When the etch step COF2(g) → COF (on 1 Cu and 1 O) + F (on 2 Cu), with the surface's Cu-Cu formed, and Cu-Cu, Cu-Cu, Cu-O and Cu-O parted (COF2 breaking its C-F bond) on Cu2O(111) at zero adsorbate coverage (1.24 nm² cell) is calculated with r²SCAN+rVV10 (remark: not checked against measurements; the reference surface relaxed to a lower form; the surface is metastable, as it has a lower form), the product energy with respect to the separated reactants is -1.97 eV.

We ran RPBE//rev-vdW-DF2 on the splitting of Al(CH3)F* into AlF* and CH3* on the NiAl(100) surface with aluminum as the outermost layer (remark: this method puts whole depositions too far uphill) and found that its energy change of the surface reaction, each species adsorbed on its own is -0.40 eV.